DFT results

With optB86b-vdW, we obtain for monolayer SnS2 on monolayer GaSe in antiparallel AbbA CbA stacking (stacking written from the bottom layer up, anion sites capitalized, lattice mismatch fully accommodated by strain) (remark: not checked against measurements; sensitive to the choice of valence shells) a ΔE vs. AbbA BaC stacking of -3.94 meV per unit cell and an interlayer distance between facing atomic planes of 3.037 Å.

Calculations on an antiparallel bilayer of HfS2 on GaS with its upper layer shifted 5/12 of the cell's long diagonal from AbbA AcB stacking (sites lettered from the bottom, anions in capitals, strained to a common lattice, AbbA BaC is at 1/3) with r2SCAN+rVV10 (remark: not checked against measurements) yield a ΔE vs. AbbA BaC stacking of 5.31 meV per unit cell, an interlayer distance between facing atomic planes of 3.209 Å and an out-of-plane potential difference (top minus bottom, in vacuum) of -21.0 mV.

With r2SCAN+rVV10, we obtain for an antiparallel bilayer of SnSe2 on GaSe with its upper layer shifted 7/12 of the cell's long diagonal from AbbA AcB stacking (sites lettered from the bottom, anions in capitals, strained to a common lattice, AbbA BaC is at 1/3) (remark: not checked against measurements) a ΔE vs. AbbA BaC stacking of 6.47 meV per unit cell, an interlayer distance between facing atomic planes of 3.282 Å and an out-of-plane potential difference (top minus bottom, in vacuum) of -47.4 mV.

Calculations on an antiparallel bilayer of CdI2-type PbCl2 on InSe with its upper layer shifted 1/6 of the cell's long diagonal from AbbA AcB stacking (sites lettered from the bottom, anions in capitals, strained to a common lattice, AbbA BaC is at 1/3) with r2SCAN+rVV10 (remark: not checked against measurements) yield a ΔE vs. AbbA BaC stacking of 52.02 meV per unit cell, an interlayer distance between facing atomic planes of 3.469 Å and an out-of-plane potential difference (top minus bottom, in vacuum) of 33.0 mV.

Calculations on an antiparallel bilayer of CdI2-type CaCl2 on InSe in AbbA CbA stacking (stacking written from the bottom layer up, anion sites capitalized, lattice mismatch fully accommodated by strain) with LDA (remark: not checked against measurements) yield a ΔE vs. AbbA BaC stacking of 7.01 meV per unit cell, an interlayer distance between facing atomic planes of 2.891 Å, an out-of-plane potential difference (top minus bottom, in vacuum) of 155.9 mV, a rigid-layer shear mode frequency of 18.5 cm-1 and an out-of-plane rigid-layer mode frequency of 32.9 cm-1.

With rev-vdW-DF2, we obtain for the AbbA AcB structure of the antiparallel (AP) bilayer with PtSe2 above GaSe (stacking written from the bottom layer up, anion sites capitalized, lattice mismatch fully accommodated by strain) (remark: not checked against measurements; sensitive to the choice of valence shells) a ΔE vs. AbbA BaC stacking of 74.81 meV per unit cell and an interlayer distance between facing atomic planes of 3.773 Å.

Calculations on an antiparallel bilayer of SnS2 on GaS in AbbA CbA stacking (sites lettered from the bottom, anions in capitals, strained to a common lattice) with optB86b-vdW (remark: not checked against measurements; sensitive to the choice of valence shells) yield a ΔE vs. AbbA BaC stacking of -2.89 meV per unit cell and an interlayer distance between facing atomic planes of 3.028 Å.

Calculations on an antiparallel bilayer of CdBr2 on InSe midway between AbbA BaC and AbbA CbA stacking (stacking written from the bottom layer up, anion sites capitalized, lattice mismatch fully accommodated by strain) with rev-vdW-DF2 (remark: not checked against measurements; sensitive to the choice of valence shells) yield a ΔE vs. AbbA BaC stacking of 14.04 meV per unit cell and an interlayer distance between facing atomic planes of 3.238 Å.

With HSE06-D3(BJ) on r2SCAN+rVV10 geometries, we obtain for the AbbA AcB structure of the antiparallel (AP) bilayer with ZrS2 above GaSe (stacking written from the bottom layer up, anion sites capitalized, lattice mismatch fully accommodated by strain) (remark: not checked against measurements; sensitive to the layer spacing, which this method didn't relax) a ΔE vs. AbbA BaC stacking of 93.03 meV per unit cell.

Calculations on an antiparallel bilayer of HfSe2 on GaSe in AbbA AcB stacking (sites lettered from the bottom, anions in capitals, strained to a common lattice) with HSE06-D3(BJ) on r2SCAN+rVV10 geometries (remark: not checked against measurements; sensitive to the layer spacing, which this method didn't relax) yield a ΔE vs. AbbA BaC stacking of 99.85 meV per unit cell.

With LDA, we obtain for the AbbA AcB structure of the antiparallel (AP) bilayer with ZrSe2 above GaSe (stacking written from the bottom layer up, anion sites capitalized, lattice mismatch fully accommodated by strain) (remark: not checked against measurements) a ΔE vs. AbbA BaC stacking of 50.61 meV per unit cell, an interlayer distance between facing atomic planes of 3.608 Å and an out-of-plane potential difference (top minus bottom, in vacuum) of -226.8 mV.